DFT results

Crystal, Symmetry, System, Method, Remark, Result
intermetallic Fe5Pt6Pd, Cmmm, non-spin-polarized, PBEsol, -, electronic DOS in a window of about ±0.4 eV centered on the Fermi energy 1.868 states/eV per atom
Pd4In3Sn3, P-1, -, r2SCAN, -, electronic DOS in a window of about ±0.4 eV centered on the Fermi energy 0.346 states/eV per atom; energy relative to the ordered P2/c structure 1.393 meV/atom
zirconium tantalum tin sulfide (ZrTaSn2S8), P2/m, -, r2SCAN+rVV10, -, electronic DOS in a window of about ±0.4 eV centered on the Fermi energy 0.197 states/eV per atom
intermetallic Be8HfTa3, Fmmm, -, HSE06, -, electronic DOS in a window of about ±0.4 eV centered on the Fermi energy 0.268 states/eV per atom
SrCaNb2O6, Pmn21, -, HSE06, -, electronic DOS in a window of about ±0.4 eV centered on the Fermi energy 0.230 states/eV per atom
intermetallic CaPdSn, P2_1/c, -, HSE06, -, electronic DOS in a window of about ±0.4 eV centered on the Fermi energy 0.319 states/eV per atom
chromium niobium vanadium oxide (Cr2NbVO8), P2/m, -, AM05, -, electronic DOS in a window of about ±0.4 eV centered on the Fermi energy 0.328 states/eV per atom; spin polarization around the Fermi energy 89.75 %; largest atomic spin magnetic moment 2.333 μ_B
Ti2Ru2CoCuAl2, P-4m2, "P-4m2 chemical order, 33% hetero-pairs", r2SCAN, -, electronic DOS in a window of about ±0.4 eV centered on the Fermi energy 0.363 states/eV per atom
ordered Hf0.5Zr0.5SeTe, P-3m1, -, rev-vdW-DF2, -, electronic DOS in a window of about ±0.4 eV centered on the Fermi energy 0.273 states/eV per atom
niobium tungsten rhenium selenide (Nb2WReSe8), Pmm2, -, r2SCAN+rVV10, -, electronic DOS in a window of about ±0.4 eV centered on the Fermi energy 0.369 states/eV per atom; spin polarization around the Fermi energy -23.03 %; polycrystalline shear modulus in the Voigt-Reuss-Hill approximation 31.37 GPa; aggregate Young's modulus Y (VRH) 77.31 GPa; largest atomic spin magnetic moment 0.461 μ_B; isotropic Poisson ratio (VRH) 0.232
iron zinc germanide (Fe2Zn3Ge), P6_3/mmc, -, r2SCAN, -, electronic DOS in a window of about ±0.4 eV centered on the Fermi energy 0.389 states/eV per atom; spin polarization around the Fermi energy -45.81 %; largest atomic spin magnetic moment 2.980 μ_B
intermetallic ZrTaV4, Cm, -, r2SCAN, -, electronic DOS in a window of about ±0.4 eV centered on the Fermi energy 1.501 states/eV per atom
YSb2, P4/nmm, -, AM05, -, electronic DOS in a window of about ±0.4 eV centered on the Fermi energy 0.558 states/eV per atom
Nb2W2CN2, C2, "ordered, space group Imm2", r2SCAN, -, electronic DOS in a window of about ±0.4 eV centered on the Fermi energy 0.356 states/eV per atom
intermetallic Pt4CoCuAl6, I4/mmm, ε_biax = -0.5% in the (001) plane, r2SCAN, -, electronic DOS in a window of about ±0.4 eV centered on the Fermi energy 0.339 states/eV per atom; ΔE vs. the undeformed cell 0.200 meV/atom; ⟨σ∥⟩ (tension positive) -0.630 GPa
In3Ga3AsSb5, Pmm2, -, r2SCAN, -, electronic DOS in a window of about ±0.4 eV centered on the Fermi energy 0.376 states/eV per atom
gadolinium aluminum oxide (Gd3AlO), P-4m2, at a pressure of 3 GPa, PBEsol, -, electronic DOS in a window of about ±0.4 eV centered on the Fermi energy 0.917 states/eV per atom; largest atomic spin magnetic moment 6.908 μ_B
MgIn7La4Pt2Li2, P1, ε_biax = -0.5% in the (001) plane, r2SCAN, -, electronic DOS in a window of about ±0.4 eV centered on the Fermi energy 0.591 states/eV per atom; ΔE vs. the undeformed cell 0.376 meV/atom; ⟨σ∥⟩ (tension positive) -0.521 GPa
NbGeC2, P3m1, +2% biaxial strain in the (0001) plane, PBEsol, -, electronic DOS in a window of about ±0.4 eV centered on the Fermi energy 0.326 states/eV per atom; ΔE vs. the undeformed cell 10.93 meV/atom; ⟨σ∥⟩ (tension positive) 6.778 GPa
NbSTe, Cm, -, r2SCAN+rVV10, "doubtful: the average over energy may be far from the value at the Fermi level itself, and can even change the other way", electronic DOS in a window of about ±0.4 eV centered on the Fermi energy 0.629 states/eV per atom
intermetallic Mg2GdAg, I4/mmm, -, LDA+U, -, electronic DOS in a window of about ±0.4 eV centered on the Fermi energy 0.461 states/eV per atom; largest atomic spin magnetic moment 7.041 μ_B
zirconium niobium tin sulfide (Zr2NbSnS8), P2/m, -, BEEF-vdW, -, electronic DOS in a window of about ±0.4 eV centered on the Fermi energy 0.297 states/eV per atom
LaFe4Al8, I4/mmm, no spin, r2SCAN, -, electronic DOS in a window of about ±0.4 eV centered on the Fermi energy 0.939 states/eV per atom; energy difference E − E(FM start) 543.1 meV per Fe atom
intermetallic Ti10Mn8FeCo, I4/mmm, -, r2SCAN, "doubtful: the cells may be in different spin or electronic states, so their differences needn't come from the stated change", electronic DOS in a window of about ±0.4 eV centered on the Fermi energy 1.054 states/eV per atom
La2CuP2O, C2/m, -0.5% biaxial strain in the (001) plane, WC, -, electronic DOS in a window of about ±0.4 eV centered on the Fermi energy 0.154 states/eV per atom
Sn2Re2STe7, P3m1, -, rVV10, -, electronic DOS in a window of about ±0.4 eV centered on the Fermi energy 0.694 states/eV per atom
Pt2CoPdNi4Si4, Fmm2, -, mBEEF, -, electronic DOS in a window of about ±0.4 eV centered on the Fermi energy 0.377 states/eV per atom
intermetallic MoPd2, I4/mmm, -, WC, -, electronic DOS in a window of about ±0.4 eV centered on the Fermi energy 0.752 states/eV per atom
hafnium zirconium tantalum selenide (HfZr2TaSe8), P2/m, -, optB88-vdW, -, electronic DOS in a window of about ±0.4 eV centered on the Fermi energy 0.315 states/eV per atom
Sr2Mg2ZnHg3Si4, Cm, -, HSE06, -, electronic DOS in a window of about ±0.4 eV centered on the Fermi energy 0.120 states/eV per atom
intermetallic Pd3Zn8, C2/m, -, r2SCAN, -, electronic DOS in a window of about ±0.4 eV centered on the Fermi energy 0.248 states/eV per atom
InGeTe2, R-3m, -, BEEF-vdW, -, electronic DOS in a window of about ±0.4 eV centered on the Fermi energy 0.401 states/eV per atom